DFT results

m-hafnium(IV) oxide, silicon incorporated on the hafnium sublattice adjacent to tungsten incorporated on the hafnium sublattice (SiHf–WHf), charge +1, spin 1/2, about C1 symmetry, nucleus: W with 7 O at 1.91 to 2.22 Å, part of the defect and with the most spin by r2SCAN on HSE06 geometries => spin density integrated over the atom's Voronoi cell 0.730 electrons
4H-carborundum, magnesium incorporated on the silicon sublattice adjacent to a fluorine interstitial (Mg_{Si}–F_{i}), 4H polytype, charge 0, spin 1/2, on the quasi-cubic site of Si, about Cs symmetry, nucleus: Si with 4 C at 1.85 to 1.90 Å, 1.85 Å from the atom with the most spin, mean of 2 alike by DD-PBE0 on HSE06 geometries => spin density integrated over the atom's Voronoi cell 0.001 electrons
HfZrO4 in Pc, La on Zr's site next to Y on Hf's site, polar orthorhombic phase, Hf and Zr in alternate (001) planes, charge -1, spin 1/2, about C1 symmetry, nucleus: La with 8 O at 2.27 to 2.84 Å, part of the defect, 2.33 Å from the atom with the most spin by HSE (remark: this charge is never the stable one) => spin density integrated over the atom's Voronoi cell 0.030 electrons, atomic s spin population ρs (PAW sphere) 0.003 electrons, p-projected spin magnetization within the atom's PAW sphere 0.019 electrons, integrated d spin density inside the atomic PAW sphere 0.006 electrons, f-orbital spin population in the atom's PAW sphere 0.004 electrons